Calculated properties

We ran r2SCAN meta-GGA on the metal atom (of those within 4 Å) whose 1s level changes most at interstitial H (charge +1) in amorphous InGaZnO4 (cooled at 3 K/ps) (remark: such values missed their lab check; a learned potential made the glass; most sites include a lasting rearrangement of the glass) and found that its size of the quadrupole coupling C_Q of ⁶⁷Zn (mean over 6 sites where that is Zn) is 25.9 MHz, its size of the quadrupole coupling C_Q of ⁶⁷Zn (lowest of 6 sites where that is Zn) is 16.9 MHz, its size of the quadrupole coupling C_Q of ⁶⁷Zn (highest of 6 sites where that is Zn) is 43.7 MHz and its scatter (1σ) of the size of the quadrupole coupling C_Q of ⁶⁷Zn (over 6 sites where that is Zn) is 9.6 MHz.